Computed values

RPBE//rev-vdW-DF2 gives the reaction 3 AlH3(N(CH3)3)(g) + MoF6(g) → Mo(s) + 3 AlHF2(g) + 3 N(CH3)3(g) + 3 H2(g) (remark: this method missed its lab check, putting depositions too far uphill) an E_elec(products) − E_elec(reactants) of -5.73 eV, a Gibbs reaction energy at 200 °C, all gases at 1 bar each of -9.40 eV, a Gibbs reaction energy at 300 °C, all gases at 1 bar each of -10.10 eV and a Gibbs reaction energy at 400 °C, all gases at 1 bar each of -10.80 eV.
optB88-vdW//rev-vdW-DF2 predicts that the reaction Rh(acac)(CO)2(g) + 1/2 BH3(g) → Rh(s) + 1/2 BH2OC(CH3)(CHC(CH3)(O))(g) + 2 CHCOH(g) + 1/2 CO2(g) (acac: acetylacetonate) (remark: this method missed its lab check, putting depositions too far uphill) has an E_elec(products) − E_elec(reactants) of 4.19 eV, a Gibbs reaction energy at 200 °C, all gases at 1 bar each of 2.92 eV, a Gibbs reaction energy at 300 °C, all gases at 1 bar each of 2.68 eV and a Gibbs reaction energy at 400 °C, all gases at 1 bar each of 2.44 eV.